DFT results

InGaZnO₄ quenched into the amorphous state at 270 K ps⁻¹, O atom (bonded to 1 In, 2 Ga and 1 Zn at 1.86 to 2.22 Å), defect-free, quenched sample 1 by LAK on r2SCAN geometries (remark: such values missed their lab check; a learned potential made the glass) => C_Q(¹⁷O) -3.41 MHz